DFT results

Task: estimate the DD-RSH-CAM result for cobalt replacing gallium (CoGa) in hexagonal GaN (remark: this method missed its lab check on levels).
Answer: zero-phonon line for electron capture in charge state 0 1.89 eV, relaxation energy E_rel (electron capture, initial charge 0) 0.59 eV, average phonon energy ⟨ħω⟩ for electron trapping at a defect of charge 0 81 meV, lower bound on the electron–phonon coupling strength (Huang–Rhys S) for electron capture at defect charge 0 7.3, classical energy barrier to non-radiative electron capture by the defect in charge state 0 0.72 eV and PL peak position for radiative electron capture by the 0 charge state 1.30 eV

Task: estimate the DD-RSH-CAM result for the chromium interstitial (Cr_i) in B-O5Ta2 (C2/c, no. 15) (remark: a lower state may be missing; a charge may not be stable; this method missed its lab check on levels).
Answer: zero-phonon line for electron capture in charge state +4 4.53 eV, relaxation energy E_rel (electron capture, initial charge +4) 1.38 eV, average phonon energy ⟨ħω⟩ for electron trapping at a defect of charge +4 83 meV, lower bound on the electron–phonon coupling strength (Huang–Rhys S) for electron capture at defect charge +4 16.6, classical energy barrier to non-radiative electron capture by the defect in charge state +4 1.79 eV and PL peak position for radiative electron capture by the +4 charge state 3.15 eV

Q: What does r²SCAN+rVV10 with HSE06 band edges give for In on W's site in 2H-WS2 (P63/mmc) (remark: this method missed its lab check on levels)?
A: The zero-phonon line for electron capture in charge state 0 is 1.13 eV, the relaxation energy E_rel (electron capture, initial charge 0) is 0.05 eV and the luminescence band width at 300 K for capture of an electron by the defect with charge 0 is 0.12 eV.

Q: What does DD-RSH-CAM give for Al on Li's site in ferroelectric LiTaO3 (R3c)?
A: The ZPL position for hole capture by a center of charge +1 is 5.91 eV, the reorganisation energy λ for hole capture by a centre of charge +1 is 0.79 eV, the average phonon energy for hole capture in charge state +1 is 100 meV, the Huang–Rhys factor (lower bound) for hole capture in the +1 charge state is 7.9, the classical NMP hole-capture barrier (initial charge state +1) is 8.36 eV and the PL peak position for radiative hole capture by the +1 charge state is 5.12 eV.